Calculated properties

a-HfO2 (6.7 OH/nm²), reaction O-H* + Hf(OtBu)4 → O-Hf(OtBu)3* + tBuOH (Hf(OtBu)4 = tetrakis(tert-butoxo)hafnium) at a full inhibitor layer of trimethoxy(propyl)silane (bound by Si(nPr)(OMe)3 + H* → SiC5H13O2* + CH4O; 2.5 per nm²), less one molecule per cell,, surface cell area 1.19 nm², p = 10 Pa by transition-state theory on rev-vdW-DF2//r2SCAN+rVV10 (remark: not checked against measurements; crowded by its periodic images; from a constrained structure, not a true saddle; one patch of a glass that a learned potential made; the top may be a constrained point on the way into the layer; with estimated vibrations) → Arrhenius activation energy E_a with the adsorbed state as initial state, T = 250 °C 1.24 eV, log10 of the rate constant from the adsorbed state in s⁻¹ at 250 °C -3.2
alpha-quartz SiO2 (P3_221, No. 154), Si vacancy (VSi), defect charge of -4 by r2SCAN → Bader partial charge q on one oxygen atom lying 1.3 Å from the defect center -1.61 e, Bader partial charge q on one oxygen atom lying 1.9 Å from the defect center -1.61 e, mean Bader charge on 2 Si atoms at 1.9 Å from the defect centre 3.22 e, Bader partial charge q on one oxygen atom lying 2.4 Å from the defect center -1.60 e, Bader partial charge q on one oxygen atom lying 2.7 Å from the defect center -1.55 e, Bader partial charge q on one oxygen atom lying 3.0 Å from the defect center -1.62 e
single Mo adatom on Ru(0001) with Sn in a quarter of its top layer by RPBE (remark: the same calculation in r2SCAN+rVV10 missed its lab check on metal adatoms; the added element's arrangement is assumed) → adatom binding energy relative to the free atom (negative = bound) -4.322 eV
vapor-phase conversion of Ta(CH3O)5 and BH3 into TaH(CH3O)4 and BH2OCH3 by exchange of ligands by PW6B95-D3(BJ)//ωB97X-D3(BJ) (remark: not checked against measurements) → enthalpy change from reactants to products at 298 K -31.7 kJ/mol
gaseous SiH(SiH3)2, name: hydridobis(silyl)silicon by r2SCAN-D4//ωB97X-D3(BJ) (remark: not checked against measurements) → vertical ionisation energy (VIE) 8.15 eV, vertical first electron affinity 1.34 eV, electron affinity (adiabatic) 2.06 eV, vertical electron detachment energy of the anion 2.78 eV
zinc-blende Ge0.5Si0.5, O on the Ge site (OGe), ordered model, charge state 0, off-center O after relaxation, akin to a vacancy–interstitial complex, defect density 1e20 cm^-3 by HSE06 (partly with r2SCAN force constants) + T-matrix and Boltzmann transport (remark: the same calculation in r2SCAN missed its lab check; from a small supercell, whose images affect the defect strongly; the real, disordered material conducts heat much less well) → relative decrease in lattice thermal conductivity κ_L at 300 K 74 %, additional thermal resistivity at 300 K 22 m K/kW
C49 TiSi2, r2SCAN-relaxed structure, a < c < b by HSE06 → areal ballistic conductance for transport normal to the (111) plane 0.366 ×10¹⁵ S/m²
loss of one H atom from adsorbed CH3N(CH3)CH2C(CH3)O to the Cu(111) surface, leaving CH3N(CH3)CH2C(CH2)O* and H* by harmonic transition-state theory on rev-vdW-DF2 (remark: this method missed its lab check on barriers) → lg(k_fwd/s⁻¹) at 200 °C 3.9, lg(k_fwd/s⁻¹) at 300 °C 5.3, lg(k_fwd/s⁻¹) at 400 °C 6.3, log10 of the reverse rate constant in s⁻¹ at 300 °C, per site at unit coverages 7.5, log₁₀ of the surface reaction probability per collision from the gas phase at 300 °C -5.6
hydroxylated MgO(111), with 13.1 bridging OH per nm², band of the O-H stretch of weakly hydrogen-bonded OH bonded to three Mg (3 modes per cell) at the reacting site after the step O-H* + HfCl4 → O-HfCl3* + HCl, simulation cell of 0.9 nm² by PBEsol (remark: not checked against measurements; the product may have lower forms) → out-of-plane IR intensity per cell 300 km/mol
Rh8Zn5B4 (Cmmm), r2SCAN structure, axes c < a < b by PBEsol → resistivity–mean free path product for transport along a, constant-λ approximation 21.0 ×10⁻¹⁶ Ω m², (ρ₀λ)_b, constant mean free path 33.7 ×10⁻¹⁶ Ω m², ρλ along the c axis at constant λ 12.2 ×10⁻¹⁶ Ω m², resistivity-mean free path product ρλ in the constant-λ approximation (from the orientationally averaged conductivity) 18.8 ×10⁻¹⁶ Ω m²
gas-phase DEA reaction (CF3)2C=CH2 + e⁻ → (CF3)2CCH + H⁻, parent molecule: hexafluoroisobutene by r2SCAN-D4//ωB97X-D3(BJ) (remark: not checked against measurements) → thermochemical threshold E_th(0 K) 3.95 eV
gas-phase dissociative ionization e⁻ + SnMe2(OH) → SnMe(OH)⁺ + CH3 + 2 e⁻ by ωB97M-V//ωB97X-D3(BJ) (remark: not checked against measurements) → thermochemical threshold E_th(0 K) 9.50 eV
bare (110)-oriented tungsten surface, ordered monolayer of the thiol C11H22S (R-SH → RS* + ½ H2, R = undec-10-enyl), Γ = 3.54 molecules nm⁻², 1/cell by rev-vdW-DF2 → number of tail bonds in the gauche conformation 0 per cell, average number of bonds to the surface 3 per molecule, mean bonding distance between sulfur in the molecule and tungsten in the surface 2.49 Å
gaseous MoCpMe(CO)⁺, doublet, cation of: carbonyl(cyclopentadienyl)(methyl)molybdenum by ωB97X-D3(BJ) → zero-point vibrational energy (ZPVE) 3.508 eV
gaseous SnCl3(OEt), name: trichloro(ethoxo)tin by ωB97X-D3(BJ) → zero-point vibrational energy (ZPVE) 2.033 eV
the gas-phase ion-pair formation e⁻ + Ni(OAc) → Ni⁺ + OAc⁻ + e⁻ by B2GP-PLYP-D3(BJ)//ωB97X-D3(BJ) (remark: not checked against measurements) → thermochemical threshold E_th(0 K) 8.45 eV
CH2OH(a) → CH2(a) + OH(a) at the Si-terminated TaSi2(10-12) surface by RPBE//rev-vdW-DF2 (remark: not checked against measurements; the surface itself rearranges) → energy change of the surface reaction, each species adsorbed on its own -1.09 eV
CuAl2 (I4/mcm, No. 140), Ge on the Al site (GeAl) by RPBE (remark: not checked against measurements) → defect formation energy relative to the lowest-energy Ge site at the Cu-rich limit where a native defect becomes spontaneous 0.00 eV, defect formation energy relative to the lowest-energy Ge site at the Al-rich limit where a native defect becomes spontaneous 0.01 eV, E_f − E_f,min for Ge sites at mid-range chemical potentials 0.00 eV
Ni3Al (Pm-3m, No. 221), O bound to the Al vacancy, O coordinated by 4 Ni and 1 Al, vacancy formation energy included, O from H2O releasing H2, removed Al referenced to elemental Al by PBEsol on rescaled r2SCAN geometries (remark: not checked against measurements; run without spin, though r2SCAN would give the crystal moments) → solution energy E_sol excluding zero-point energy 5.12 eV, zero-point-corrected dissolution energy (zero-point term from r²SCAN) 4.91 eV
gas-phase dissociative ionization e⁻ + GeMe3(OSiMe3) → GeMe2(OSiMe3)⁺ + CH3 + 2 e⁻ by PBE0-D3(BJ)//ωB97X-D3(BJ) (remark: not checked against measurements) → thermochemical threshold E_th(0 K) 9.50 eV
breakdown of CH3OH already adsorbed on N/Ti-terminated TiN(100) into CH3* and OH* by harmonic transition-state theory on RPBE//rev-vdW-DF2 → lg(k_fwd/s⁻¹) at 200 °C 3.1, lg(k_fwd/s⁻¹) at 300 °C 5.1, lg(k_fwd/s⁻¹) at 400 °C 6.5, log10 of the reverse rate constant in s⁻¹ at 300 °C, per site at unit coverages -5.2, log₁₀ of the surface reaction probability per collision from the gas phase at 300 °C -10.5
aqueous reaction Si(NH2)3-NHSi(NH2)3 + OH⁻ (Si–N scission, SiN_x cluster model), plus 3 explicit H2O, etchant conc. 1 M, proceeding associatively by ωB97M-V/SMD//B3LYP-D4 (remark: this method missed its lab check; ωB97M-V's Si-N barriers are far below those from measured etch rates) → gas-phase electronic energy term in the Gibbs free energy barrier ΔG‡ at 25 °C -38.1 kJ/mol, contribution of implicit solvation to the free energy of activation at 25 °C 24.9 kJ/mol, zero-point energy contribution to the Gibbs free energy of activation at 25 °C 21.7 kJ/mol, thermal enthalpy term ΔH‡_therm of the Gibbs energy of activation at 25 °C -8.2 kJ/mol, −TΔS contribution to ΔG‡ at 25 °C 71.9 kJ/mol
amorphous HfO2 on amorphous InGaZnO4, In atom (bonded to 5 O at 2.09 to 2.21 Å; 2.5 Å from the defect's centre; 3.7 Å into the amorphous InGaZnO4 from the interface) at interstitial H (charge +1; 5.8 Å into the amorphous InGaZnO4 from the interface) in a stack by PBEsol ΔSCF on HSE06 geometries (remark: atoms' shifts narrowly missed their lab check; one small model of the interface; includes a wider rearrangement of the stack) → In 3d core-level shift relative to the same atom in the defect-free structure 0.31 eV, In 3d binding-energy shift excluding final-state screening, vs. the same atom with no defect 0.28 eV, final-state term of ΔE_B(In 3d) relative to the same atom in the defect-free model 0.03 eV
perovskite-type SrHfO3, (110)-oriented film under +2% biaxial strain, Pnma phase, pseudocubic axes with a ≤ b by r2SCAN+rVV10 (remark: this method missed its lab check; r2SCAN+rVV10 missed a lab check of how strain shifts anatase's soft mode) → wavenumber of the soft transverse optical phonon polarised along a 213 1/cm, soft phonon frequency for polarization along b 213 1/cm, frequency of the soft mode polarized along c 124 1/cm, relative contribution of the soft mode to the lattice dielectric constant along a 0.13, Δε_soft/ε_ion along b 0.13, c-axis soft-mode contribution normalized to the c-axis ionic dielectric constant 0.28
vapor-phase Co(CO)2(NO)(OH2) splitting into neutral Co(CO)(NO)(OH2) and CO fragments by PBE0-D3(BJ)//ωB97X-D3(BJ) (remark: not checked against measurements) → bond dissociation energy (BDE) at 0 K 1.23 eV
overlayer of NH on Al-terminated NiAl(100), A = 1.0 nm² by r2SCAN+rVV10//rev-vdW-DF2 (remark: not checked against measurements; the surface itself rearranges; lies above a mixture of thinner and denser layers in rev-vdW-DF2) → average formation energy per adsorbate with respect to NH3 and H2 gases, 4.0 adsorbates/nm² -1.25 eV
gas-phase reaction TaH(OMe)4 → Ta(OMe)3 + MeOH by transition-state theory on ωB97M(2)//PBE0-D3(BJ) (remark: not checked against measurements; the saddle lies below the separated products) → log10[k∞(200 °C)/s⁻¹] -12.1, log10[k∞(300 °C)/s⁻¹] -7.6, log10[k∞(400 °C)/s⁻¹] -4.4
Al(CH2CHCH2)(C2H5)2 adsorbed on Al/Ir-terminated IrAl(110) by rev-vdW-DF2 (remark: this method missed its lab check on binding energies) → Gibbs free energy change on adsorption (harmonic) at 200 °C and 10 Pa -1.33 eV, Gibbs free energy change on adsorption (harmonic) at 300 °C and 10 Pa -1.00 eV, Gibbs free energy change on adsorption (harmonic) at 400 °C and 10 Pa -0.67 eV
amorphous indium gallium zinc oxide (In:Ga:Zn = 4:1:1 in atomic ratio) with interstitial hydrogen, E_F at CBM, ½H2 as reference state, 174-atom structure no. 4 by HISS (remark: a learned potential made the glass; not checked against measurements; includes a lasting rearrangement of the glass) → defect formation energy at the lowest-energy site (q = -1, OH beside two trapped electrons) -0.11 eV
COS on the bare CoSi2(111) surface, terminated by a complete Si-Co-Si trilayer, molecular adsorbate, areal density 0.91 nm⁻² by r2SCAN+rVV10 (remark: at best metastable, as a reacted form is lower in r2SCAN+rVV10) → shortest bond from adsorbate S to surface Si 2.24 Å, shortest bond from adsorbate C to surface Co 1.86 Å, shortest bond from adsorbate O to surface Si 1.78 Å, largest-magnitude change in S-C bond length on adsorption (signed) 0.171 Å, largest-magnitude change in C-O bond length on adsorption (signed) 0.156 Å
rhombohedral YOF (R-3m, No. 166), P on the O site (PO) by DD-RSH-CAM → nearest-neighbour P–Y distance, charge state -1 2.50 Å, displacement of P from the lattice site in charge state -1 0.39 Å
GaAs (F-43m, No. 216), Fe_Ga substitutional defect at a 90° Shockley partial with Ga core, Burgers vector 1/6⟨112⟩, line along ⟨110⟩, glide plane (111), core structure: glide set, with the double-period reconstruction, one defect per 16.0 Å of line by r2SCAN (remark: this method missed its lab check in Si) → defect–dislocation interaction energy at defect charge q = 0, with attraction counted as positive 0.17 eV